DFT results

crystal & symmetry & system & theory & remark & result \\
\hline
K$_{4}$SnPbSe$_{2}$Te$_{2}$ & #6 & - & hybrid DFT (HSE06) & - & density 3.631 g/cm³; mean nearest-neighbor separation 2.970 Å; a 9.360 Å; b lattice parameter 4.526 Å; c-axis lattice parameter 9.919 Å; lattice angle β of the conventional cell 102.9 deg \\
Ta$_{9}$Mo & #12 & - & DFT-PBEsol & - & average DOS within approximately ±0.4 eV of the Fermi level 1.194 states/eV per atom \\
Ir$_{2}$Co & - & (110) film, t$_{film}$ ≈ 9 Å, surface ∥ parent {100}_cubic & MGGAC & doubtful & E$_{vac}$ − E$_{F}$ 5.2 eV \\
Mg$_{6}$ZnAl & #12 & lithium at the zinc position ($\mathrm{Li_{Zn}}$), 1/4 substitution & SG4 & - & ΔE$_{sub}$ -0.1 eV \\